Computed values

Calculations on CaF6Si [R-3] with HSE06 hybrid DFT yield a computed VBM–CBM gap of 10.15 eV.
Calculations on Hg3Na [Pm-3m] with r2SCAN meta-GGA yield a computed VBM–CBM gap of 0.00 eV.
With r2SCAN meta-GGA, we obtain for F5ORb2V [I4mm] a computed VBM–CBM gap of 3.30 eV.
With HSE06 hybrid DFT, we obtain for O8SbScSn2 [P2] a computed VBM–CBM gap of 3.75 eV.
With HSE06 hybrid DFT, we obtain for LiScTe2 [P-3m1] a computed VBM–CBM gap of 1.20 eV.
With HSE06 hybrid DFT, we obtain for AgBiCl6Rb2 [Fm-3m] a computed VBM–CBM gap of 2.72 eV.
With r2SCAN meta-GGA, we obtain for AuKO2 [Pmmm] a computed VBM–CBM gap of 1.43 eV.
Calculations on SrTa2Cl12 [P4/nbm] with HSE06 hybrid DFT yield a computed VBM–CBM gap of 3.47 eV.
Calculations on As2Cd4CsI3 [P-4m2] with HSE06 hybrid DFT yield a computed VBM–CBM gap of 1.73 eV.
Calculations on Mg2Ti3CN4 [R-3m] with r2SCAN meta-GGA yield a computed VBM–CBM gap of 0.00 eV.
Measurements on MgTe (F-43m) find a band gap of 3.4 eV (zincblende, direct, low temperature). Calculations on MgTe [F-43m] with r2SCAN+rVV10 yield a computed VBM–CBM gap of 3.10 eV.
Calculations on LuOPZn [R-3m] with r2SCAN meta-GGA yield a computed VBM–CBM gap of 1.32 eV.
With r2SCAN meta-GGA, we obtain for NaPaN2 [I41/amd] a computed VBM–CBM gap of 2.19 eV.
With r2SCAN meta-GGA, we obtain for KSbTe2 [R-3m] a computed VBM–CBM gap of 0.97 eV.
With HSE06 hybrid DFT, we obtain for AsF6Tl [R-3] a computed VBM–CBM gap of 6.05 eV.
With HSE06 hybrid DFT, we obtain for F6KNaSi [R3] a computed VBM–CBM gap of 9.49 eV.
With GW (G0W0 from r2SCAN), we obtain for AsPRb2Zn2 [P-6m2] (start: r²SCAN) a computed VBM–CBM gap of 1.41 eV.
Calculations on Cu2ICl [P-3m1] with HSE06 hybrid DFT yield a computed VBM–CBM gap of 2.37 eV.
Calculations on Bi5Hg2Li5 [P4/mmm] with r2SCAN+rVV10 yield a computed VBM–CBM gap of 0.00 eV.
Calculations on BeGa2O4 [I-42d] with HSE06 hybrid DFT yield a computed VBM–CBM gap of 4.76 eV.
Calculations on Cl4CsTl [I41/a] with r2SCAN+rVV10 yield a computed VBM–CBM gap of 3.01 eV.
With r2SCAN meta-GGA, we obtain for Ga5O14Sm3Sn [P3] (remark: 4f levels left out) a computed VBM–CBM gap of 4.00 eV.
With r2SCAN+D4, we obtain for Bi3SI7 [P3m1] a computed VBM–CBM gap of 2.23 eV.
With r2SCAN+rVV10, we obtain for AgP2Se6Sn [C2] a computed VBM–CBM gap of 0.00 eV.
As measured, HgS (P3221) has a band gap of 2.1 eV (cinnabar (alpha), direct). With HSE06+D3, we obtain for alpha-HgS a computed VBM–CBM gap of 2.15 eV.
In the lab, SSn (orthorhombic, Pnma) shows a band gap of 1.08 eV (single crystal, 300 K, indirect, optical absorption). Calculations on TlI-type SSn with HSE06+D3 yield a computed VBM–CBM gap of 0.32 eV.
Calculations on Br2I2InK [Cc] with evGW0 yield a computed VBM–CBM gap of 5.28 eV.
Calculations on RbCdSb [Pnma] with HSE06+D3 yield a computed VBM–CBM gap of 0.84 eV.
With r2SCAN meta-GGA, we obtain for CCd6Sc2Sn [R3m] a computed VBM–CBM gap of 0.00 eV.
With HSE06 hybrid DFT, we obtain for CsLuS2 [R-3m] a computed VBM–CBM gap of 3.01 eV.
With r2SCAN meta-GGA, we obtain for Bi4Rh7S4 [C2/m] a computed VBM–CBM gap of 0.00 eV.
With DD-r2SCANH with spin-orbit coupling, we obtain for Ba2SrWO6 [C2/m] a computed VBM–CBM gap of 5.28 eV.